First-principles data

orthorhombic ZrPtSn [Pnma]
functional: r2SCAN
volume: 20.1 Å³/atom

hexagonal LuAgO2 [P63/mmc]
functional: HSE06
volume: 15.8 Å³/atom